Calculated properties

Q: What does r2SCAN meta-GGA give for MgZrSn (Pnma)?
A: The mean imaginary dielectric constant ε₂ due to interband transitions at wavelengths of 800 to 2500 nm is 30.

Q: What does r2SCAN meta-GGA give for orthorhombic IrPt2Cu (Cmmm)?
A: The mean imaginary dielectric constant ε₂ due to interband transitions at wavelengths of 800 to 2500 nm is 58.

Q: What does r2SCAN meta-GGA give for tetragonal Sr2Cu3InSn4 (P-4m2)?
A: The mean imaginary dielectric constant ε₂ due to interband transitions at wavelengths of 800 to 2500 nm is 18.

Task: estimate the r2SCAN meta-GGA result for orthorhombic Cu2ZnGa (Pmmn).
Answer: mean imaginary dielectric constant ε₂ due to interband transitions at wavelengths of 800 to 2500 nm 11